First-principles data

formula & space group & theory & formation energy [eV/atom] \\
\hline
monoclinic AgBe6Au11O24 & C2/m, no. 12 & r²SCAN+rVV10 & -0.99 \\